Calculated properties

crystal, symmetry, theory, resistivity times mean free path along worst axis [×10⁻¹⁶ Ω m²]
Al7Pt4La3, "C2/m, monoclinic", r²SCAN, 36.5